binary-encounter-Bethe (BEB) theory on G0W0 levels//ωB97X-D3(BJ) run on gaseous GaMe2Br, name: bromodimethylgallium (remark: this method missed its lab check) finished: peak total electron-impact ionization cross section = 13.8 Å²
ωB97X-D3(BJ) run on gas-phase silylation reaction RuF5 + SiHCl3 → Ru(SiCl3)F4 + HF finished: H-F distance (new bond in the second product) = 0.93 Å, H-F Mayer bond order (new bond in the second product) = 0.97
PBEsol on r2SCAN geometries run on MoN in Pnma, No. 62, In impurity, Δμ_i ≤ 0 and vacancy E_f ≥ 0 as the only bounds on the rich limits, no limits from other compounds (remark: the same calculation in r2SCAN missed its lab check; the perfect host can distort, which makes this less sure; this route is in doubt) finished: equilibrium activation energy of diffusion by Mo vacancies, from its most stable site (Mo-rich) = 3.75 eV, equilibrium activation energy of diffusion by Mo vacancies, from its most stable site (N-rich) = 2.68 eV
HSE06 run on O vacancy with 2 N in place of 2 O beside it near the interface of orthorhombic Hf0.5Zr0.5O2(100) on amorphous SiO2, d = 0.3 Å from interface 1, in the o-Hf0.5Zr0.5O2 region (remark: one site in one model; the defect moves or rebonds away from this site) finished: net spin moment (charge state +1) = 1 μB, largest Hirshfeld spin of one atom, on N (charge state +1) = 0.71 μB
PBEsol on HSE06+D3(BJ) geometries run on single-layer MoS2 with an amorphous Al2O3 overlayer, O dangling bond (backed by two Al) (charge -1; 1.6 Å into the amorphous Al2O3 from the interface; nearest its centre are O at 0.0 Å, Al at 1.7 Å and Al at 1.7 Å) in a stack (remark: atoms' shifts narrowly missed their lab check; one small model of the interface) finished: initial-state S 2p binding-energy shift caused by the defect (one atom 3.9 Å from the defect's centre) = -0.26 eV, initial-state O 1s binding-energy shift caused by the defect (one atom 4.1 Å from the defect's centre) = -0.35 eV, initial-state S 2p binding-energy shift caused by the defect (one atom 4.1 Å from the defect's centre) = -0.22 eV, initial-state Al 2p binding-energy shift caused by the defect (one atom 4.1 Å from the defect's centre) = -0.52 eV
r2SCAN + defect scattering theory run on AuAl in P21/m, No. 11, rearranged defect that replaces one Al with Cl, cell_angle_beta 92 (remark: not checked against measurements; less reliable, as a host atom has left its site; another form has nearly the same energy) finished: residual resistivity in the dilute limit (averaged over directions) = 31.4 μΩ cm per at.%, residual resistivity in the dilute limit (along a) = 42.4 μΩ cm per at.%, residual resistivity in the dilute limit (along b) = 32.3 μΩ cm per at.%, residual resistivity in the dilute limit (along c) = 19.4 μΩ cm per at.%
binary-encounter-Bethe (BEB) theory on G0W0 levels//ωB97X-D3(BJ) run on gaseous GaMe(OtBu), name: (tert-butoxo)(methyl)gallium (remark: not checked against measurements) finished: total electron-impact ionization cross section at 8 eV = 0.0664 Å², total electron-impact ionization cross section at 10 eV = 0.341 Å², total electron-impact ionization cross section at 12 eV = 0.965 Å², total electron-impact ionization cross section at 15 eV = 2.89 Å², total electron-impact ionization cross section at 20 eV = 7.41 Å², total electron-impact ionization cross section at 30 eV = 13.8 Å²
r2SCAN+rVV10 run on polar orthorhombic (Pca21) ZrO2 with Sn on 6.25% of the cation sites, (001) film at 0% biaxial strain, one quasi-random Zr30Sn2O64 cell, single domain, axis 1 the long one and 3 along the polarization as counted from fluorite (remark: not checked against measurements) finished: elastic constant C44 = 87 GPa, elastic constant C55 = 81 GPa, elastic constant C66 = 123 GPa
r2SCAN run on amorphous In-Ga-Zn oxide (In:Ga:Zn = 5:1:6), Zn atom (bonded to 4 O; 2.89 Å from the defect) at an O vacancy with one H 2.5 Å away (charge -1; as H on metal; the missing O was bonded to 3 In; the metals nearest to the vacant site are In at 1.9 Å, In at 2.2 Å, In at 2.4 Å, In at 2.5 Å and Ga at 3.6 Å) (remark: such values missed their lab check; a learned potential made the glass; it may ionize in a larger cell; metals trap two of the electrons, and in HSE06 such forms are almost never as stable as charge +1; includes a lasting rearrangement of the glass) finished: quadrupole coupling C_Q of ⁶⁷Zn = -10.3 MHz, field-gradient asymmetry η = 0.28
rev-vdW-DF2 run on AlH(CH3)2 adsorbed on Al-terminated γ-TiAl(110) precovered with 17.5 Al per nm², slab cell with a surface area of 1.37 nm² (remark: an adsorbed state may be short-lived) finished: shortest bond from adsorbate Al to surface Al = 2.67 Å, shortest bond from adsorbate H to surface Al = 1.70 Å, Al-C bond length within the adsorbate = 1.97 Å, Al-H bond length within the adsorbate = 1.79 Å
optB86b-vdW on r2SCAN geometries run on Ni2Al3 in P-3m1, No. 164, Au diffusion via vacancies, occupying the Al lattice site, associated with a missing Al atom (remark: not checked against measurements; activation energies built on it missed their lab check) finished: migration barrier (within the (001) plane) = 1.07 eV, upper bound on the migration barrier (in all three dimensions) = 1.73 eV, top of the highest hop in which the guest moves (above the lowest guest-vacancy pair) = 1.07 eV
r2SCAN+rVV10 run on non-polar orthorhombic (Pbcn) ZrO2 with N on 3.12% of the anion sites and Cl on 3.12% of the anion sites, Zr32O60N2Cl2 supercell, cell shape and volume relaxed to zero stress finished: effective coordination number of Zr = 5.6, mean bond length of Zr = 2.099 Å, effective coordination number of O = 2.8, mean bond length of O = 2.097 Å, effective coordination number of N = 3.9, mean bond length of N = 2.154 Å
PBEsol run on Mn grain-boundary diffusion in the (11-22)[1-100] symmetric tilt GB of HCP Ru (remark: the same calculation in r2SCAN missed its lab check) finished: migration barrier of the pair of substitutional Mn and a vacancy on Ru sites (along [1-100]) = 1.83 eV, migration barrier of the pair of substitutional Mn and a vacancy on Ru sites (along [11-2-3]) = 1.14 eV, migration barrier of the Mn interstitial or interstitialcy (along [1-100]) = 2.61 eV, migration barrier of the Mn interstitial or interstitialcy (along [11-2-3]) = 2.41 eV
BEEF-vdW on rev-vdW-DF2 geometries run on bare Nb(110), ordered monolayer of the thiol C12H26S (R-SH → RS* + ½ H2, R = dodecyl), 3.72 molecules per nm², 2 per cell (remark: this kind of calculation missed its lab check; such changes were mostly too negative) finished: change in work function on coating = -1.79 eV
r2SCAN+rVV10 run on amorphous HfOF2, reaction Hf* + 4 F* + Zn(C2H5)2(g) → Hf vacancy + HfF3(C2H5)(g) + ZnF(C2H5)(g) at a top Hf atom (originally bonded to 6 F), 1.39 nm² cell (remark: this method missed its lab check on which materials etch; one site of one small amorphous model) finished: overall reaction energy per atom removed = 3.98 eV
RPBE on r2SCAN geometries run on TaB2 in P6/mmm, interstitial Pd (remark: not checked against measurements; it pushes an atom of B off its site) finished: solution energy (against bulk Pd) = 6.35 eV
PBEsol ΔSCF on r2SCAN+rVV10 geometries run on bare GaN(10-10), Pt atom (bonded to 4 C, and to N of the surface) of intact adsorbed Pt(MeCp)Me3, coverage 1.01 per nm² (remark: its lab check passed, but had no case like this; partly dissociated, with a bond stretched by over 18%; its calibration, in a metal, may not carry over; at best metastable, as a reacted form is lower; less sure for a transition metal in a compound) finished: core-level Pt 4f7/2 binding energy (from the vacuum level of the adsorbate-free surface, calibrated to one measured line) = 78.30 eV
PBEsol on rescaled r2SCAN geometries run on RuAl in Pm-3m, No. 221, interstitial-interstitial N–O complex, CsCl-type structure, 108-site supercell (remark: not checked against measurements; the interaction reaches far, so further shells and periodic images may matter) finished: binding energy (of the most stable configuration found, positive if they attract) = -0.094 eV
rev-vdW-DF2 run on reaction Al(dmap)(CH3)* → Al(dmap)* + CH3* on Al-terminated NiAl(100), dmap: 1-dimethylamino-2-propoxide (remark: this method puts whole depositions too far uphill) finished: reaction energy (each species adsorbed separately) = -0.41 eV
LAK on r2SCAN geometries run on In2O3 (cubic, Ia-3) with a substitutional Zr content of 4.8×10²⁰/cm³ (1.56% of In lattice sites), neutral dopant in a periodic supercell, site coordinated by 6 O, undoped r2SCAN lattice parameters, site symmetry 2, without SOC (remark: the same calculation in HSE06 missed its lab check; another form is close in energy, and other methods may prefer it) finished: computed change in the band gap on doping (between the host-like band edges) = 0.049 eV
HSE06 run on rutile SnO2 in P42/mnm, Cr on Sn's site, in its lowest form at each charge (remark: the supercell may bias an open shell's anisotropy; not checked against measurements) finished: lowest principal value of the elastic dipole (positive if it expands the crystal) (charge 0) = -12.8 eV, middle principal value of the elastic dipole (positive if it expands the crystal) (charge 0) = -11.5 eV, highest principal value of the elastic dipole (positive if it expands the crystal) (charge 0) = -9.3 eV
HSE06 run on interstitial O atom near the interface of a HfO2 layer on Si(001), d = 0.6 Å into Si, interface 2, lower Si (001)/HfO2, q = +2: bonded to 2 Si, q = 0: bonded to 2 Si (remark: one site in one model; this method missed its lab check) finished: effective correlation energy U (charge +1) = -1.40 eV
harmonic transition-state theory on rev-vdW-DF2 run on reaction Si2H6* → SiH3SiH2* + H* on Si-terminated MnP-type RhSi(011) (axes b < a < c) precovered with 4.4 CH2CHCH2 per nm², slab cell with a surface area of 1.58 nm² (remark: this method missed its lab check on clean surfaces' barriers; an adsorbed state may be short-lived; the barrier may be too high, as the path starts above the reactants' lowest state; the layer rearranges into a higher form than its reference, and a lower one may exist; the saddle is mainly another motion than the bond's breaking) finished: log10 of the forward rate constant in s⁻¹ (200 °C) = -1.1, log10 of the forward rate constant in s⁻¹ (300 °C) = 0.9, log10 of the forward rate constant in s⁻¹ (400 °C) = 2.3
r2SCAN run on amorphous In-Ga oxide (In:Ga = 2:1), In atom (with a share of the trapped electrons; neighbours O at 2.13, 2.16, 2.23, 2.31 and 2.45 Å; nearest metal Ga at 2.72 Å; 1.86 Å from the defect) at an O vacancy (charge 0; the missing O was bonded to 2 In and 1 Ga; nearest metals Ga at 1.7 Å, In at 1.9 Å, In at 2.4 Å, In at 3.0 Å and Ga at 3.1 Å) (remark: such values missed their lab check, which had only other elements; a learned potential made the glass) finished: quadrupole coupling C_Q of ¹¹⁵In = 318 MHz, field-gradient asymmetry η = 0.34
r2SCAN-D4//ωB97X-D3(BJ) run on gas-phase ion-pair formation e⁻ + Ti(MeCp)H3 → Ti(MeCp)H2⁺ (rearranged) + H⁻ + e⁻ (remark: not checked against measurements) finished: thermochemical threshold energy at 0 K = 8.09 eV
r2SCAN+rVV10 run on clean Ir(111) surface, band of the skeletal bend at CH bonded to two C and Ir (mixed with the rock of CH3 bonded to Pt; skeletal bend at Pt bonded to four C and three Ir; the higher in wavenumber of 2 such; one mode per cell) at the reacting site after the step Pt(MeCp)Me3 → Pt(MeCp)Me2* + Me*, 1.0 nm² per periodic cell (remark: such values missed their lab check in r2SCAN+rVV10; other bonds also changed, which the equation doesn't show; the product may have lower forms) finished: harmonic wavenumber = 801 cm-1
r2SCAN+rVV10 run on short-circuited TiN(111)/Pca2_1-HfO2(001)/TiN(111) heterostructure with each electrode terminated by its N plane, 8 cation layers thick, rock-salt TiN strained to match the film, abrupt interfaces, single domain, polarization referenced to cubic fluorite, layers numbered from the interface the polarization points away from (remark: not checked against measurements; an electrode reconstructed) finished: out-of-plane polar cation-anion offset in cation plane 2 = 0.39 Å, out-of-plane polar cation-anion offset in cation plane 3 = 0.36 Å, out-of-plane polar cation-anion offset in cation plane 4 = 0.36 Å, out-of-plane polar cation-anion offset in cation plane 5 = 0.37 Å, out-of-plane polar cation-anion offset in cation plane 6 = 0.38 Å, out-of-plane polar cation-anion offset in cation plane 7 = 0.39 Å
r2SCAN molecular dynamics run on Si0.5Ge0.5(100)-(2×1) with one H on each dimer atom, then O added at 0.8 per nm², recoil ejection of SiO from the surface, E_kick = 10.31 eV away from the surface along its normal, on SiO as a whole incl. bridging ligands, single run, 3 Si-Ge and 1 O-Si anchoring bonds, Si 2.83 Å below the topmost atom, 1.22 nm² cell, 0 K finished: kinetic energy of the SiO along the normal (at 87.3 fs) = 1.87 eV, kinetic energy of the SiO along the normal (at 105.3 fs) = 1.75 eV, kinetic energy of the SiO along the normal (at 123.3 fs) = 1.63 eV, kinetic energy of the SiO along the normal (at 142.8 fs) = 1.56 eV, kinetic energy of the SiO along the normal (at 162.3 fs) = 1.55 eV
r2SCAN+rVV10 run on SiO2(10-10) (α-quartz) hydroxylated with 7.6 vicinal silanols per nm², Al atom (bonded to 3 Cl, and to O of the surface) of intact adsorbed AlCl3, 0.76 nm⁻² coverage finished: shortest bond length Al-Cl = 2.10 Å, longest bond length Al-Cl = 2.13 Å, bond length Al-O (to the surface) = 1.85 Å, height above the adsorbate-free surface's top heavy atom = 1.7 Å
r2SCAN with HSE06 band edges run on Al7BN8 in Cm, No. 8, Li on the Al site (LiAl), chemically ordered alloy, 4b position with a first shell of 4 N at a mean radius of 1.90 Å, growth most favourable to this defect, μ − μ_element = -0.66 eV for Li and -2.23 eV for Al (remark: the host itself is unstable; the chemical potentials are unsure; not checked against measurements) finished: formation energy with Fermi level at valence band top (charge +1) = 1.44 eV
HSE06 ΔSCF on r2SCAN+rVV10 geometries run on Ge(100)-(2×1) with the dangling bond of every dimer atom saturated by one H, C atom (in C4H10AlO; bonded to 3 H and C; one of 2 alike) of the adsorbed product of the step Ge-H* + AlMe2(OiPr) → Ge-AlMe(OiPr)* + CH4, 0.78 nm⁻² coverage (remark: its lab check passed, but had no case like this; the product may have lower forms) finished: core-level C 1s binding energy (from the vacuum level of the adsorbate-free surface, calibrated to one measured line) = 289.31 eV
PW6B95-D3(BJ) on a saddle from the learned potential OrbMol-v2 run on gas-phase ligand exchange Ir(EtCp)(CO)2 + AlH3 → IrH(CO)2 + AlH2(EtCp) (remark: not checked against measurements; DFT didn't confirm this saddle) finished: transition-state electronic energy relative to the separated reactants (singlet path, step 2 of 2) = -57.0 kJ/mol